{"compound": "Ti(C2H4)I3 adsorbed on Al-terminated Al3Ti(110)", "method": "rev-vdW-DF2", "remark": "some starts fell apart, so it may be short-lived", "Ti-H bond length within the adsorbate [Å]": 2.12, "longest Ti-I bond length within the adsorbate [Å]": 2.93}